SrZrO3 [P63/mmc] by r2SCAN+rVV10 -> formation energy from the elements -3.5 eV per atom; vs observed: SrZrO3 (Pnma): formation enthalpy = -1767.3 kJ/mol (298 K)
ordered Mg0.2Cd0.8S0.4Se0.6 [R3m, no. 160], under uniaxial strain of -3% in the [0001] direction by r2SCAN -> low-frequency dielectric constant 9
Ca2Nb2O7 [Cmc21], on the lattice of Sr2Nb2O7 by PBEsol -> softest optical mode frequency at q = 0 (negative if unstable) 14.74 cm^-1
HfAuAg2 [I4/mmm, no. 139] by rSCAN -> formation energy from the elements -0.1 eV per atom
ZnCoB [P4/nmm, no. 129] by HSE06 -> calculated band gap E_g 0.0 eV
CdMnSn [P4/nmm, no. 129] by HISS (remark: not the ground state) -> maximum atom-resolved spin moment 4.462 μ_B
LiCd2GaTe4 [I-42m, no. 121] by r2SCAN -> formation energy from the elements -0.7 eV per atom
Rb2ThAu2Te4 [C2/m] by PBEsol (remark: doubtful) -> calculated band gap E_g 0.8 eV
BeCd2O3 [Imm2, no. 44], (001) biaxial strain, ε_∥ = -2.4%, ε_⊥ = 0 by DD-RSH-CAM -> calculated minimum direct band gap 3.014 eV
GaBNP [P3m1, no. 156], at 2 GPa by vdW-DF-cx -> volume 12 Å3/atom
Ca4Sn2Te3Se3 [C2/m] by r2SCAN -> volume 30 Å3/atom
K3RbBeP2 [R3m, no. 160] by PBEsol -> volume 32 Å3/atom
Ca2NiPtGa [Imm2, no. 44], at 3 GPa by PBEsol -> volume 19 Å3/atom
HfMoSi [P-62m, no. 189], same cell size and shape as TaMoSi by HSE06 -> calculated band gap E_g 0.0 eV
Al4N3P [P-43m, no. 215] by PBEsol -> formation energy from the elements -1.0 eV per atom
V5RhZn2 [P-4m2, no. 115] by LDA -> density of states within about 0.2 eV of the Fermi energy 1.258 states/eV per atom
ordered SnSSe0.5Te0.5 [P3m1, no. 156], uniaxial [1-100] strain of +1%, laterally clamped by HSE06+D3(BJ) -> density of states within about 0.2 eV of the Fermi energy 0.111 states/eV per atom, ΔE vs. the undeformed cell 0.693 meV/atom, uniaxial stress (+ tensile, − compressive) 0.945 GPa
ScInN2 [Pmmn], at 6 GPa by r2SCAN -> softest optical mode frequency at q = 0 (negative if unstable) 124.0 cm^-1, average κ_L at 300 K 16.97 W/mK, directionally averaged lattice thermal conductivity at 300 K without isotope scattering 16.98 W/mK
ZnZr [P4/nmm, no. 129] by r2SCAN -> crystal density 7.001 g/cm3, mean distance to the closest neighbouring atom 2.798 angstrom, unit-cell edge length a 3.065 angstrom, lattice parameter c 7.906 angstrom, average distance from the Zn site to its 12 nearest neighbors 2.887 angstrom
YCuIn [C2/m, no. 12] by MACE-MPA-0 (machine-learned potential) (remark: without LO-TO splitting) -> maximum zone-center phonon frequency (no LO-TO splitting) 191 cm^-1
Co2Al5 [C2/m, no. 12] by rVV10 -> calculated band gap E_g 0.0 eV
yttrium dialuminide [P6/mmm, no. 191], biaxially strained by +1% in the (0001) plane by MS-B86bl -> density of states within about 0.2 eV of the Fermi energy 0.411 states/eV per atom, mean Fermi speed 5.841 10⁵ m/s, mean in-plane normal stress in the tension-positive convention 1.322 GPa
LiClF2 [R-3m, no. 166] by HSE06+BSE -> binding energy E_b of the lowest-energy direct exciton 2.836 eV
ordered Mg0.25Cd0.25Zn0.5O [I-4m2, no. 119], biaxially strained by +2% in the (001) plane by M06-2X -> calculated minimum direct band gap 7.150 eV
LuCuAl [P63mc, no. 186], same cell size and shape as LuCuSn by r2SCAN -> calculated band gap E_g 0.0 eV
SrAg4Sb2 [R-3m, no. 166] by OFR2 -> density of states within about 0.2 eV of the Fermi energy 0.153 states/eV per atom
Hf4AgN2S [P-6m2, no. 187] by optB88-vdW -> volume 15 Å3/atom
TaAu3Al2 [P4/mmm, no. 123] by revTPSS -> volume 16 Å3/atom
Ba3ZnO4 [Cmmm, no. 65] by r2SCAN+D4 (remark: doubtful: it includes the strain energy of another functional's geometry) -> formation energy from the elements -2.3 eV per atom
Cu2La2Sb2N [I4/mmm, no. 139] by PET-OMAD-S (machine-learned potential) (remark: without LO-TO splitting) -> maximum zone-center phonon frequency (no LO-TO splitting) 552 cm^-1
ordered Al0.25Sc0.25In0.5N [Cmmm, no. 65] by MACE-MPA-0 (machine-learned potential) -> G_Hill 106.4 GPa, E_VRH 269.0 GPa, Hill-averaged Poisson ratio 0.264, longitudinal sound speed in the polycrystalline material 7.175 km s⁻¹, isotropic aggregate V_S 4.064 km s⁻¹, Debye characteristic temperature from elastic data 595.7 K
LaPtBr [P-3m1, no. 164] by r2SCAN+D3(BJ)-ATM -> calculated band gap E_g 1.4 eV